DFT results

We ran r2SCAN+rVV10 on the reaction N-H* + Mo(NtBu)2(NMe2)2 → N-Mo(NtBu)2(NMe2)* + HNMe2 (Mo(NtBu)2(NMe2)2 = bis(tert-butylimido)bis(dimethylamido)molybdenum) on AlN(0001) with θ(NH2) = 0.75 and θ(NH3) = 0.25 per top-layer Al atom (1.00 nm² cell) (remark: the polar slab has an unscreened field) and found that its d_Mo-N (new bond, product state) is 2.00 Å. When the reaction Mo(C6H6)2 → Mo(C6H6)* + C6H6 on amorphous Si3N4 with 4.3×10¹⁴ cm⁻² NH2 and 4.3×10¹⁴ cm⁻² NH (1.16 nm² cell) is calculated with r2SCAN+rVV10 (remark: its edge-sharing tetrahedra may be unusually reactive; one patch of a glass that a learned potential made; the slab has a lower form), the d_Mo-N (new bond, product state) is 2.41 Å. We ran r2SCAN+rVV10 on the reaction N-H* + MoO2Cl2 → N-MoO2Cl* + HCl (first ligand exchange) on GaN(10-10) with NH2 on every surface Ga and H on every surface N, one per atom (0.99 nm² cell) and found that its r(Mo-N), bond formed, in the product geometry is 1.92 Å.